DFT results

According to r²SCAN, rocksalt SnSe in #225 has a GH of 31.01 GPa, a VRH Young's modulus of 78.36 GPa, an elastic stiffness constant C11 of 136.9 GPa, an elastic stiffness constant C12 of 14.34 GPa, an elastic stiffness constant C44 of 18.93 GPa and a Poisson's ratio (Voigt–Reuss–Hill average) of 0.263. Experiment gives SnSe (Pnma) a Young's modulus of 26.4 GPa (ultrasonic pulse echo). Experiment gives SnSe (α, Pnma) a shear modulus of 16 GPa and a Poisson's ratio of 0.22.
At the PET-OMAD-S (machine-learned potential) level, ordered InP0.5Sb0.5 in #8 shows a GH of 22.77 GPa, a VRH Young's modulus of 59.43 GPa, a Poisson's ratio (Voigt–Reuss–Hill average) of 0.305, a theoretical Vickers hardness (Hv, empirical model) of 3.438 GPa, a longitudinal sound speed in the polycrystalline material of 3.891 km s⁻¹ and a vt (polycrystal) of 2.060 km s⁻¹.
At the PET-OMAD-S (machine-learned potential) level, ordered PtS0.5Se0.5 in #115 shows a GH of 23.53 GPa, a VRH Young's modulus of 66.09 GPa, an elastic stiffness constant C11 of 160.5 GPa, an elastic stiffness constant C12 of 49.47 GPa, an elastic stiffness constant C13 of 110.1 GPa and an elastic stiffness constant C33 of 262.8 GPa.
According to PET-MAD-S 1.6+D3(BJ) (machine-learned potential), BaRa3F8 in #221 has a GH of 22.99 GPa, a VRH Young's modulus of 60.28 GPa, a maximum phonon frequency at Γ (simulation cell) of 270.3 1/cm, a ΔH_mix relative to RaF2 (Fm-3m) and BaF2 (Fm-3m) of -10.14 meV/atom, a Poisson's ratio (Voigt–Reuss–Hill average) of 0.311 and a longitudinal sound speed in the polycrystalline material of 3.678 km s⁻¹.